We ran LDA on MnCoRuSn [#47] (remark: doubtful: it includes the strain energy of another functional's geometry) and found that its energy relative to the composition-weighted average of MnCo2Sn and MnRu2Sn in their P4/mmm forms is 55.52 meV/atom.